Computed values

orthorhombic Cd1 N2 Si1 (space group Pna21); r2SCAN+U, scaled to measurement; Mn²⁺ luminescence energy from r2SCAN+U 2.28 eV
tetragonal O1 S4 Zn5 (space group I-4); r2SCAN+U, scaled to measurement; Mn²⁺ luminescence energy from r2SCAN+U 2.64 eV
rhombohedral B2 Ba2 Mg1 O6 (space group R-3m); r2SCAN+U, scaled to measurement; Mn²⁺ luminescence energy from r2SCAN+U 1.98 eV
olivine-type Mg2SnS4; r2SCAN+U, scaled to measurement; Mn²⁺ luminescence energy from r2SCAN+U 1.66 eV
monoclinic Ag2 Cd2 P3 S9 (space group C2/m); r2SCAN+U, scaled to measurement; Mn²⁺ luminescence energy from r2SCAN+U 1.47 eV
SrBeF4 (space group I41/a); r2SCAN+U, scaled to measurement; Mn²⁺ luminescence energy from r2SCAN+U 2.47 eV
ilmenite-type ZnGeO3 (space group R-3); r2SCAN+U, scaled to measurement; Mn²⁺ luminescence energy from r2SCAN+U 1.88 eV
monoclinic ordered Mg0.8Zn0.2S (space group P2/m); r2SCAN+U, scaled to measurement; Mn²⁺ luminescence energy from r2SCAN+U 1.85 eV
tetragonal Hf1 O20 Si8 Sr2 (space group I422), ion: Mn2+; r2SCAN+U, scaled to measurement; Mn²⁺ luminescence energy from r2SCAN+U 2.47 eV
trigonal Be2 Mg1 O8 P2 (space group P-3); r2SCAN+U, scaled to measurement; Mn²⁺ luminescence energy from r2SCAN+U 2.12 eV
tetragonal Ca1 F6 Sr2 (space group I4/mmm); r2SCAN+U, scaled to measurement; Mn²⁺ luminescence energy from r2SCAN+U 2.37 eV
triclinic Ca1 H4 O8 P2 (space group P-1); r2SCAN+U, scaled to measurement; Mn²⁺ luminescence energy from r2SCAN+U 2.08 eV
triclinic Hf3 La7 Mg5 O24 Ta1 (space group P1), ion: Mn2+; r2SCAN+U, scaled to measurement; Mn²⁺ luminescence energy from r2SCAN+U 2.12 eV
orthorhombic CaSnO3; r2SCAN+U, scaled to measurement; Mn²⁺ luminescence energy from r2SCAN+U 2.01 eV
rhombohedral Ag2 Cd1 I6 Mg1 (space group R3), ion: Mn2+; r2SCAN+U, scaled to measurement; Mn²⁺ luminescence energy from r2SCAN+U 1.81 eV
Zn2SiO4-V (space group Imma); r2SCAN+U, scaled to measurement; Mn²⁺ luminescence energy from r2SCAN+U 1.73 eV